When a surface Zr atom (bonded to 6 O, and to Cl of the adsorbate; 1.0 Å below the adsorbate-free surface's top heavy atom; one of 2 alike) beside intact adsorbed MoO2Cl2 on bare monoclinic ZrO2(-111) (coverage 0.75 per nm²) is calculated with HSE06 ΔSCF on r2SCAN+rVV10 geometries (remark: its lab check passed, but had no case like this; its calibration, in a metal, may not carry over; at best metastable, as a reacted form is lower; less sure for a transition metal in a compound), the EB(Zr 3d5/2) (adsorbate-free surface E_vac = 0, calibrated to one experimental line) is 186.84 eV.